First-principles data

We ran DFT (r2SCAN) on ZnInAl in P4/nmm (remark: doubtful) and found that its density of states within about 0.4 eV of the Fermi level is 0.312 states/eV per atom.
We ran optPBE-vdW on Sr2Fe2MnCoSi4 in C222 and found that its density of states within about 0.4 eV of the Fermi level is 0.831 states/eV per atom, its spin polarisation near the Fermi level is -20.45 % and its largest spin moment on one atom is 1.518 μB.
We ran AM05 on Ga2AlSb3 in F222 and found that its density of states within about 0.4 eV of the Fermi level is 0.393 states/eV per atom.
When Y2Co3Ge in R-3m is calculated with HSE12, the density of states within about 0.4 eV of the Fermi level is 0.446 states/eV per atom and the highest zone-centre vibration of the computed cell is 307.5 cm⁻¹.
We ran DFT-PBEsol on Ti4LiCu in Cmmm (remark: doubtful: it relaxed to a cell whose proportions differ from the given one's by over 8%) and found that its density of states within about 0.4 eV of the Fermi level is 0.831 states/eV per atom.
When Hf2Co4AgAu in I4/mmm is calculated with rSCAN, the density of states within about 0.4 eV of the Fermi level is 0.432 states/eV per atom, the spin polarisation near the Fermi level is -64.84 % and the largest spin moment on one atom is 0.781 μB.
We ran DFT-PBEsol on HfNb2O4 in I41/amd (on the lattice of HfV2O4) and found that its density of states within about 0.4 eV of the Fermi level is 0.271 states/eV per atom.
When Sn2S3Te in Pmn21 is calculated with r2SCAN+rVV10, the density of states within about 0.4 eV of the Fermi level is 0.095 states/eV per atom.
When HfTi4ZrN6 in P4/mmm is calculated with DFT (r2SCAN), the density of states within about 0.4 eV of the Fermi level is 0.377 states/eV per atom.
When LaGd3Y4Bi4 in C2/m is calculated with DFT-PBEsol, the density of states within about 0.4 eV of the Fermi level is 1.102 states/eV per atom, the spin polarisation near the Fermi level is -18.52 %, the shear modulus (Hill average) is 33.74 GPa, the Young's modulus (Hill average) is 85.18 GPa, the highest zone-centre vibration of the computed cell is 143.0 cm⁻¹ and the largest spin moment on one atom is 7.360 μB.
We ran HISS on AgSbSn in Pmc21 and found that its density of states within about 0.4 eV of the Fermi level is 0.325 states/eV per atom.
We ran r2SCAN+SOC on BaPtZnIn in Cm and found that its density of states within about 0.4 eV of the Fermi level is 0.509 states/eV per atom.